DFT results

Q: What does rVV10 give for Co2NiGa3 (space group No. 123) (under biaxial strain of -1.5% in the (001) plane, other dimensions fixed)?
A: The density of states within about 0.2 eV of the Fermi level is 0.471 states/eV per atom.

Q: What does r2SCAN give for Cs3BiO4 (space group No. 44)?
A: The formation energy is -1.4 eV/atom.

Task: estimate the PBEsol result for Ca4SrTe5 (space group R-3m).
Answer: electron effective mass 0.34 m_e

Q: What does r2SCAN give for Hf2WTiO8 (space group C222)?
A: The lattice constant a is 5.556 Å, the lattice constant b is 10.12 Å, the lattice constant c is 5.557 Å, the density is 7.618 g/cm³ and the mean distance to the nearest neighbour is 2.007 Å.

Q: What does r2SCAN give for Sr4As2O (space group No. 107)?
A: The bulk modulus is 51 GPa.

Q: What does PBEsol give for YRh2GaGe (space group P4/nmm)?
A: The density of states within about 0.2 eV of the Fermi level is 0.613 states/eV per atom, the shear modulus (Hill average) is 39.29 GPa, the Young's modulus (Hill average) is 108.4 GPa, the elastic constant C11 is 186.0 GPa, the elastic constant C12 is 129.4 GPa and the elastic constant C13 is 132.1 GPa.

Q: What does PET-MAD-S 1.6 (machine-learned potential) give for In6AlAs6P (space group No. 160) (under biaxial strain of -3% in the (0001) plane, other dimensions fixed)?
A: The energy relative to the unstrained cell is 23.10 meV/atom and the mean in-plane stress, positive in tension is -4.828 GPa.

Task: estimate the PBEsol result for Hg2Be4SeTe5 (space group No. 156).
Answer: elastic constant C44 18.92 GPa, Poisson's ratio (Hill average) 0.309, longitudinal speed of sound in a polycrystal 3.610 km/s, transverse speed of sound in a polycrystal 1.898 km/s and elastic Debye temperature 215.9 K

Q: What does PBEsol give for TiRuAl (space group No. 38) (uniaxially strained by -1.5% along [001])?
A: The volume is 15 Å³/atom.

Q: What does r2SCAN give for Y8GaSb3Te4 (space group No. 166)?
A: The formation energy is -1.5 eV/atom.

Task: estimate the PBEsol result for Ir3Fe3Pd (space group No. 63) (at 9 GPa).
Answer: density of states within about 0.4 eV of the Fermi level 1.160 states/eV per atom and largest spin moment on one atom 2.398 μB

Task: estimate the r2SCAN result for Co2OS (space group I-42d) (remark: not the ground state; doubtful).
Answer: volume 12 Å³/atom